Q: What does r2SCAN+rVV10 give for Ba3InAs3 in Pnma?
A: The B_0 is 35 GPa.

Task: estimate the r2SCAN+rVV10 result for SbPS in P1.
Answer: B_0 20 GPa

Task: estimate the r2SCAN result for Cu8Al2Si in C2/m, #12.
Answer: B_0 153 GPa

Q: What does r2SCAN+rVV10 give for WP4O13 in P-1, #2?
A: The B_0 is 33 GPa.

Q: What does r2SCAN give for CaLa2Rh2 in P4/mbm, #127?
A: The B_0 is 66 GPa.

Q: What does r2SCAN give for Fe2VSe4 in C2/m, #12?
A: The B_0 is 31 GPa.

Q: What does r2SCAN give for Li4Zn(NH2)6 in C2221?
A: The B_0 is 22 GPa.

Task: estimate the r2SCAN result for HfZrNi2 in Amm2.
Answer: B_0 155 GPa